Calculated properties

freestanding Hf0.5Zr0.5O2 membrane with (110) faces and 4 cation layers, derived from the tetragonal P42/nmc polymorph, hkl for a 3.6 × 3.6 × 5.2 Å cell, Hf/Zr planes alternating, 2 × (O → 2 F) per face per 26 Å²
functional: LDA on r2SCAN+rVV10 geometries
remark: not checked against measurements; the film left that phase as it relaxed, and what it became depends on the search; the bare film was held to its symmetry
ΔE_rxn per O exchanged for 2 F (clean-slab reference, HF consumed, H2O formed, negative if favored): -3.300 eV

slab model of the orthorhombic Pca21 HfO2 (011) surface (free-standing, 8 cation layers), bulk polarization along c, 1×2 supercell, OH⁻ on the positive termination and H⁺ on the negative one, each at a coverage of 3 per 74 Å² cell
functional: one-shot HSE06 on r2SCAN+rVV10 orbitals and geometries
remark: not checked against measurements; includes the effect of the field from its faces' net charge; it may have no barrier to the lower form; rough, as the bare film leaves this phase; only metastable
H2O uptake energy of the bare film, normalised to the number of charge pairs placed on its faces (negative if favourable): -0.840 eV